Calculated properties

formula; space group; case; functional; remark; ρ_res [μΩ-cm]; concentration-normalised residual resistivity of the defects [μΩ cm per % of sites]
copper dialuminide; I4/mcm, tetragonal; random substitution of aluminum by zinc, 6.2 per 100 lattice sites, or 9% of the Al sites, atoms at rest, averaged over directions; PBEsol + Kubo-Greenwood; may be somewhat high, as the method gives the perfect crystal a resistivity too; 3.7; 0.60
wolfram; Im-3m, cubic; random substitution of tungsten by chlorine, 12.0 per 100 lattice sites, atoms at rest, averaged over directions; LDA + Kubo-Greenwood on PBEsol geometries; "spin-orbit coupling, which is left out, would probably raise it; the lattice partly rebuilt itself on relaxing"; 115; 9.6
ruthenium monoaluminide; Pm-3m, cubic; random substitution of aluminum by phosphorus, 2.8 per 100 lattice sites, or 6% of the Al sites, atoms at rest, averaged over directions; r2SCAN + Kubo-Greenwood on PBEsol geometries; -; 5.1; 1.8
TiSi2; Fddd; randomly placed Nb atoms on Ti sites, 11.9 per 100 lattice sites, or 36% of the Ti sites, atoms at rest, averaged over directions; PBEsol + Kubo-Greenwood; the extrapolation to zero broadening is over 20% unsure; 20.6; 1.7
Al; Fm-3m; randomly placed Zr atoms on Al sites, 12.0 per 100 lattice sites, atoms at rest, averaged over directions; PBEsol + Kubo-Greenwood; -; 67.1; 5.6